Calculated properties

bare Ru(0001), Mo atom (bonded to 6 F, and to Ru of the surface) of intact adsorbed MoF6, coverage 0.99 per nm² by r2SCAN+rVV10 (remark: at best metastable, as a reacted form is lower) -> shortest Mo-F bond distance 1.88 Å, max. Mo-F bond distance 2.10 Å, d(Mo–Ru_surf) 2.47 Å, height above the topmost non-hydrogen atom of the adsorbate-free surface 2.1 Å
clean monoclinic HfO2(-111) surface, Mo atom (bonded to 6 F, and to O of the surface) of intact adsorbed MoF6, adsorbed at an areal density of 0.76/nm² by r2SCAN+rVV10 (remark: at best metastable, as a reacted form is lower) -> shortest Mo-F bond distance 1.81 Å, max. Mo-F bond distance 2.11 Å, d(Mo–O_surf) 1.84 Å, height above the topmost non-hydrogen atom of the adsorbate-free surface 1.5 Å
bare α-Al2O3(0001), Mo atom (in F5Mo; bonded to 5 F, and to 3 O of the surface) of the adsorbed product of the step MoF6 → MoF5* + F*, coverage 0.73 per nm² by r2SCAN+rVV10 (remark: the product may have lower forms) -> shortest Mo-F bond distance 1.84 Å, max. Mo-F bond distance 2.19 Å, d_min(Mo_ads–O_surf) 1.81 Å, d_max(Mo–O_surf) 2.29 Å, height above the topmost non-hydrogen atom of the adsorbate-free surface 1.3 Å
bare RuAl(110) surface, Mo atom (in F5Mo; bonded to 5 F, and to Ru of the surface) of reacted MoF6 (split into F5Mo (on Al and Ru) and F (on Al and Ru)), adsorbed at an areal density of 1.00/nm² by r2SCAN+rVV10 (remark: other products may be lower) -> shortest Mo-F bond distance 1.84 Å, max. Mo-F bond distance 2.20 Å, d(Mo–Ru_surf) 2.23 Å, height above the topmost non-hydrogen atom of the adsorbate-free surface 2.0 Å